DFT results

Calculations on α-SnO (P4/nmm) with r2SCAN+D3(BJ) yield a lattice constant a of 3.795 Å and a lattice constant c of 4.782 Å. Experiment gives it a = 3.796 Å (litharge type (B10)). With SevenNet-0 (machine-learned potential), we obtain for rock-salt NbC(001) surface (8.9 Å thick film) a surface energy of 1.44 J/m2. When NbC (Fm-3m) is measured, the mean surface energy is 2.35 J/m². Calculations on a neutral Mo monovacancy (V_Mo) (site 2 of 2) in MoN (P6₃/mmc) (cell size N_atoms = 32) with r2SCAN yield a density of states within about 0.4 eV of the Fermi level of 0.374 states/eV per atom. With PBEsol, we obtain for Mg₂SSe(112̄0) surface (P3m1) (10.3 Å thick film) an electron affinity of 3.14 eV. Calculations on the (100) surface of Ni2Al5 (C2/m) (4.4 Å film) with EAM (force field) yield a surface energy of 1.47 J/m2. Calculations on CdZnS₂ (P6₃mc) with PET-OMat-S (machine-learned potential) yield a formation energy of -0.70 eV/atom. With PBEsol, we obtain for 2H-ZnSe(101̄0) surface (6.9 Å thick film) a calculated smallest direct gap of 1.846 eV. In the lab, bulk ZnSe (wurtzite, P63mc) shows a band gap of 2.8 eV (300 K, direct). With r2SCAN, we obtain for GaB₅Sb₃As₃ (Cm) a density of states within about 0.4 eV of the Fermi level of 0.051 states/eV per atom and an energy of mixing from GaB5As6 and GaB5Sb6 in the Cm structure of 72.22 meV/atom. Calculations on the (0001) surface of corundum-type In2O3 (R-3c) (9.7 Å film) with r2SCAN yield an ionization potential of 6.78 eV. As measured, In2O3 (Ia-3) has an ionisation energy of 8.15 eV. With PBE, we obtain for Ta₁₀Ge₃Si₃ (Fmm2) a density of states within about 0.4 eV of the Fermi level of 0.373 states/eV per atom. Calculations on RbSrCO₃F(112̄0) surface (P6̄m2) (13.2 Å thick film) with r2SCAN+D3(BJ) yield a surface energy of 0.60 J/m2. Calculations on a two-dimensional crystal of BN (P6̄m2) (2-layer) with r2SCAN+rVV10 (remark: doubtful) yield an ionization potential of 6.10 eV.